Calculated properties

## gallium(III) nitride, Ga-site vacancy next to a Si dopant on a Ga site, charge 0, spin 1, about C1 symmetry, nucleus: Ga with 4 N at 1.93 to 1.95 Å, 1.93 Å from the atom with the most spin
r2SCAN on HSE06 geometries results
remark: the ground state is unsure; the isotropic part lacks core polarization; in a test radical the isotropic part was over 25% off the all-electron value
gallium-69 contact hyperfine constant: -49.5 MHz
b(⁶⁹Ga) (axial hf term, A∥ = a + 2b): 1.68 MHz